Calculated properties

Rh2CrSi in I4/mmm by DFT-r2SCAN -> maximum spin moment within an atomic sphere 2.74 μB
O3RuSr in P63/mmc, #194 by DFT-r2SCAN -> maximum spin moment within an atomic sphere 0.78 μB, average spin splitting in the highest 1 eV of occupied states 0.018 eV, average spin splitting in the lowest 1 eV of unoccupied states 0.003 eV, maximum current spin polarization 0.0 %, min E(other magnetic orders) − min E(altermagnetic orders) 28 meV per magnetic atom [experiment: O3RuSr (perovskite, Pnma): ordered moment = 1.4 μB (for Ru, neutron diffraction)]